Computed values

With transition-state theory on rev-vdW-DF2//r²SCAN+rVV10 (no better than guessing on published processes), we obtain for the initial uptake of HfCl4 after the inhibitor trimethylamine (100 Pa; a layer with a one-molecule gap in each cell wherever it stays) on clean Ru(0001) surface versus an a-HfO2 surface with 6.7 OH groups per nm² (precursor gas at 10 Pa) (remark: this method missed its lab check on sticking probabilities; first steps on ideal surfaces, not a film's selectivity; one patch of a glass that a learned potential made; the limits are for a further step that takes 1 s or no time; this approach missed its lab check on selectivity; uptake on HfO2 may be too high; uptake on Ru(0001) may be too high) a lower estimate of log10 of the relative uptake rate, Ru(0001) vs. HfO2, at T = 350 °C of -3.2 and a maximum log10 ratio of uptake rates, Ru(0001) over HfO2, at 350 °C (upper bound) of 0.0.